Computed values

formula & case & method & remark & quadrupole coupling C_Q of ⁶⁷Zn [MHz] \\
\hline
low-density a-InGaZnO$_4$ (ρ = 4.75 g/cm³) & Zn atom (bonded to 4 O; 4.00 Å from the defect) at interstitial H (charge -1; as a hydroxyl; nearest metals Zn at 2.5 Å, Zn at 2.5 Å, Zn at 3.2 Å, Ga at 3.6 Å and In at 3.6 Å) & LAK on r2SCAN geometries & such values missed their lab check; a learned potential made the glass; metals trap two of the electrons, and in HSE06 such forms are almost never as stable as charge +1 & 26.0 \\